Calculated properties

amorphous Al2O3 with 7.2 OH per nm², reaction [C5H9O2]* + Mo(CO)6 → [C5H9O2]Mo(CO)5* + CO at a full inhibitor layer of pivalic acid (bound by tBuCOOH + OH* → C5H9O2* + H2O; 3.6 per nm²), less one molecule per cell,, 1.11 nm² cell | r2SCAN+rVV10 (remark: one patch of a glass that a learned potential made; the slab has a lower form) | reacting Mo-O distance at the transition state 2.68 angstrom | reacting Mo-C distance at the transition state 2.91 angstrom